Calculated properties

amorphous In-Ga-Zn-O (In:Ga:Zn = 1:3:2), O atom (of a hydroxyl; neighbours Ga at 1.91 Å (which has 5 O), Zn at 2.07 Å (5 O); H at 0.971 Å; 0.97 Å from the defect) at interstitial H (charge +1; as a hydroxyl; nearest metals Ga at 2.3 Å, Ga at 2.4 Å, Zn at 2.5 Å, Zn at 2.9 Å and Ga at 3.1 Å) by r2SCAN with half a core hole (remark: such values missed their lab check; a learned potential made the glass; includes a lasting rearrangement of the glass) → shift of the onset of the O K-edge absorption (relative to the same atom without the defect) 2.08 eV, shift of the centroid of the O K-edge absorption (relative to the same atom without the defect) 1.47 eV
AlI₄ on η2-CuAl(001) with mixed Al/Cu termination (cell axes ordered b < c < a) by rev-vdW-DF2 (remark: some starts fell apart, so it may be short-lived) → net Bader charge on the adsorbate -1.33 e, work function change on adsorption (one adsorbate per 1.23 nm²) 0.54 eV, highest harmonic wavenumber of the adsorbate 275 cm-1
PtSi (space group Pnma), MnP-type structure, axes b < a < c, in shear on (010) along [100], other stresses relaxed by RPBE (remark: in r2SCAN the structure is unstable, or nearly so, even before it's strained) → true shear stress (at 1.4% shear strain) 0.65 GPa, true shear stress (at 3.5% shear strain) 1.55 GPa, true shear stress (at 7% shear strain) 2.77 GPa, true shear stress (at 10.5% shear strain) 3.59 GPa, true shear stress (at 14% shear strain) 4.11 GPa, true shear stress (at 17.5% shear strain) 4.52 GPa
second transition state in the aqueous cleavage of the Sn-O bond of Sn(CH3)(OH)2-OSn(OH)2CH3 (a cluster model of a tin-oxo resist) by NH3, 3 further explicit waters, etchant at 1 mol/L, a path on which the metal first binds the new group; at this point: Sn-O breaks by ωB97M-V/SMD//B3LYP-D4 → Sn-O Wiberg bond order (bond to the leaving group) 0.08, intrinsic atomic orbital charge on the central Sn 1.81 e, intrinsic atomic orbital charge on the leaving O -0.90 e
SiO₂(101) (α-cristobalite, 4.9 single silanols/nm²), band of the torsion of OH bonded to Si (mixed with the motion of the slab's own bonds; the highest in wavenumber of 3 such; one mode per cell) at the reacting site after the step Si-O-H* + HfCl4 → Si-O-HfCl3* + HCl (earlier: SiCl4 binds at O-H and loses Cl as HCl, then H2O replaces the grafted group's Cl with OH, releasing HCl (three times)), 1.6 nm² supercell by DFT (PBEsol) (remark: not checked against measurements; the product may have lower forms; less sure, as it couples to atoms that were held) → infrared intensity (per cell, field normal to the surface) 9.2 km/mol
CH3 adsorbed on Ru(0001) precovered with 1.3 cod per nm², 1.59 nm² cell, cod: 1,5-cyclooctadiene by rev-vdW-DF2 (remark: this method missed its lab check on clean surfaces; the clean surface's cell may differ in width) → change in adsorption energy from the clean surface (positive if weaker) 0.26 eV
reaction Ni(acac)* → Ni* + acac* on Si-terminated NiSi2(111), acac: acetylacetonate by r2SCAN+rVV10//rev-vdW-DF2 (remark: the same calculation in rev-vdW-DF2 missed its lab check) → activation barrier from the adsorbed reactant 0.28 eV
SnS-type SnGeSeTe monolayer with an upper Ge–Se sublayer and a lower Sn–Te sublayer, structural relaxation initialized in a polar state by DFT (PBEsol) (remark: not checked against measurements; another form is lower than the polar one) → calculated band gap 0.7 eV